Simulation summary

Crystal & Space group & System & Functional & Remark & Result \\
\hline
GeSi14C & P3m1, no. 156 & +0.8% uniaxial strain along [11-20] & DFT-r2SCAN & - & density of states within about 0.4 eV of the Fermi energy 0.057 states/eV per atom \\
Mg4WSiO8 & P3m1, no. 156 & - & DFT (LDA) & - & density of states within about 0.4 eV of the Fermi energy 0.426 states/eV per atom \\
Ti7NiSi8 & Pm, no. 6 & +2.4% biaxial strain in the (001) plane, other dimensions held & DFT-PBEsol & - & density of states within about 0.4 eV of the Fermi energy 0.628 states/eV per atom; ΔE vs. the undeformed cell 16.53 meV/atom; mean in-plane normal stress in the tension-positive convention 7.481 GPa \\
Ti3MoSi8 & P2/m, no. 10 & - & optB86b-vdW & - & density of states within about 0.4 eV of the Fermi energy 0.566 states/eV per atom \\
NbPt3S6Se2 & P2/m, no. 10 & at 8 GPa & DFT (LDA) & doubtful & density of states within about 0.4 eV of the Fermi energy 0.370 states/eV per atom \\
Zr2CN & P4/mmm, no. 123 & - & LDA (VWN) & - & density of states within about 0.4 eV of the Fermi energy 0.258 states/eV per atom \\
W5Mo2C7 & Cm, no. 8 & - & DFT-PBE & - & density of states within about 0.4 eV of the Fermi energy 0.177 states/eV per atom \\
HfNbAlC & P-3m1, no. 164 & P-3m1 order with 0% unlike pairs & PW91 & - & density of states within about 0.4 eV of the Fermi energy 0.355 states/eV per atom \\
W3NbS4Te4 & Pm & +2.4% biaxial strain in the (010) plane, other dimensions held & PBE+D3(BJ) & - & density of states within about 0.4 eV of the Fermi energy 0.358 states/eV per atom; ΔE vs. the undeformed cell 8.467 meV/atom; mean in-plane normal stress in the tension-positive convention 2.391 GPa \\
WTe2 & Pa-3, no. 205 & - & DFT (LDA) & - & density of states within about 0.4 eV of the Fermi energy 1.347 states/eV per atom \\
WMo2ReS8 & Pmm2, no. 25 & - & r2SCAN+rVV10 & - & density of states within about 0.4 eV of the Fermi energy 0.244 states/eV per atom \\
B13Si2 & R-3m, no. 166 & - & DFT-PBE & - & density of states within about 0.4 eV of the Fermi energy 0.134 states/eV per atom; modulus of rigidity (Hill average) 113.7 GPa; polycrystalline Young's modulus (Hill) 273.1 GPa; C11 380.6 GPa; C12 120.5 GPa; C13 27.64 GPa \\
WRu3O8 & Pmmm, no. 47 & +0.5% biaxial strain in the (001) plane & DFT-PBEsol & - & density of states within about 0.4 eV of the Fermi energy 0.743 states/eV per atom; ΔE vs. the undeformed cell 0.873 meV/atom; mean in-plane normal stress in the tension-positive convention 3.149 GPa \\
ZrMo3Te8 & Pm & - & vdW-DF-C09 & - & density of states within about 0.4 eV of the Fermi energy 0.530 states/eV per atom \\
FePO4-II & - & - & revTPSS & doubtful: the average over energy may be far from the value at the Fermi level itself, and can even change the other way & density of states within about 0.4 eV of the Fermi energy 0.120 states/eV per atom; spin polarization around the Fermi energy -14.06 % \\
Ba2LaTi3O9 & P-3m1, no. 164 & - & DFT (LDA) & - & density of states within about 0.4 eV of the Fermi energy 0.195 states/eV per atom \\
Ge7C & C2/m & +2.25% biaxial strain in the (001) plane & DFT-PBEsol & - & density of states within about 0.4 eV of the Fermi energy 0.137 states/eV per atom; mean in-plane normal stress in the tension-positive convention 3.584 GPa \\
Si7C3Ge4 & Imm2, no. 44 & at 10 GPa & DFT-r2SCAN & - & density of states within about 0.4 eV of the Fermi energy 0.097 states/eV per atom \\
TiSi2C2Sn & P3m1, no. 156 & - & rev-vdW-DF2 & - & density of states within about 0.4 eV of the Fermi energy 0.427 states/eV per atom; spin polarization around the Fermi energy 8.03 %; maximum atom-resolved spin moment 0.234 μ_B \\
ScBN2 & Amm2, no. 38 & on the lattice of AlBN2 & rev-vdW-DF2 & - & density of states within about 0.4 eV of the Fermi energy 0.171 states/eV per atom \\
RuCu3Al8 & C222 & - & DFT (LDA) & - & density of states within about 0.4 eV of the Fermi energy 0.399 states/eV per atom \\
Zr5AgSb3 & P6_3/mcm, no. 193 & - & AM05 & - & density of states within about 0.4 eV of the Fermi energy 0.656 states/eV per atom \\
HfWO4 & Pc, no. 7 & +3.6% shear strain between [001] and [010] & DFT-PBEsol & - & density of states within about 0.4 eV of the Fermi energy 0.336 states/eV per atom; ΔE vs. the undeformed cell 5.682 meV/atom; shear stress component 4.651 GPa \\
Sn5Ge11 & Pmm2, no. 25 & +0.75% biaxial strain in the (010) plane & DFT (LDA) & - & density of states within about 0.4 eV of the Fermi energy 0.068 states/eV per atom \\